Computed values

monoclinic CaHf₂Sb₄Sr (P2/m) / DFT-LDA (remark: doubtful: it includes the strain energy of another functional's geometry) / ΔE_mix vs. R3̄m CaHfSb₂ and R3̄m SrHfSb₂ 6.002 meV/atom
rhombohedral CaHf₄Sb₈Sr₃ (R3̄m) / SCAN+rVV10 (remark: doubtful: it includes the strain energy of another functional's geometry) / ΔE_mix vs. R3̄m CaHfSb₂ and R3̄m SrHfSb₂ 4.017 meV/atom